[r2SCAN molecular dynamics] bare Pt(111), one impact of a neutral 4 eV Xe atom, incident at 45° from the normal, on a line that passes 1.09 Å from Pt at the top and 1.00 Å from Pt at the top, slab at 0 K, depths below the host's highest atom, negative above it (remark: one trajectory, not a mean): kinetic energy of the slab (at 1.3 fs) = 0.00 eV, kinetic energy of the slab (at 27.2 fs) = 0.00 eV, kinetic energy of the slab (at 53.7 fs) = 0.00 eV, kinetic energy of the slab (at 80.2 fs) = 0.00 eV, kinetic energy of the slab (at 107.4 fs) = 0.01 eV, kinetic energy of the slab (at 136.6 fs) = 0.13 eV
[r2SCAN molecular dynamics] Si(100)-(2×1), with one Cl on each dimer atom, one impact of a neutral 25 eV Ar atom, incident along the normal, aimed at a point 0.1 Å from the middle of the widest gap between the top atoms, on a line that passes 1.90 Å from Si 1.2 Å below the top and 0.15 Å from Si 2.5 Å below the top, slab at 0 K, depths below the host's highest atom, negative above it (remark: one trajectory, not a mean): kinetic energy of the slab (at 1.2 fs) = 0.00 eV, kinetic energy of the slab (at 7.1 fs) = 0.00 eV, kinetic energy of the slab (at 13 fs) = 0.00 eV, kinetic energy of the slab (at 19 fs) = 0.02 eV, kinetic energy of the slab (at 25.1 fs) = 0.10 eV, kinetic energy of the slab (at 31.2 fs) = 0.25 eV
[r2SCAN molecular dynamics] (0001) plane of graphite, one impact of a neutral 5 eV Ar atom, angle to normal: 60°, impact parameters: 1.74 Å and 1.03 Å (two top-layer C atoms), slab temperature: 0 K, depth origin: topmost host atom, positive downward (remark: the total energy wasn't well conserved; one trajectory, not a mean): kinetic energy of the slab (at 88.4 fs) = 0.56 eV, kinetic energy of the slab (at 119.6 fs) = 0.61 eV, kinetic energy of the slab (at 135.2 fs) = 0.48 eV, kinetic energy of the slab (at 150.7 fs) = 0.48 eV, kinetic energy of the slab (at 181.9 fs) = 0.77 eV, kinetic energy of the slab (at 223.5 fs) = 0.93 eV
[r2SCAN molecular dynamics] pristine monoclinic HfO2(-111), one impact of a neutral 50 eV Ar atom, target at 0 K, bombarded at normal incidence, line of incidence 0.83 Å from O (1.0 Å below the surface) and 1.46 Å from Hf (1.5 Å below), depth zero at the highest host atom, negative on the vacuum side (remark: one trajectory, not a mean): kinetic energy of the slab (at 380.4 fs) = 13.15 eV, kinetic energy of the slab (at 420.8 fs) = 12.72 eV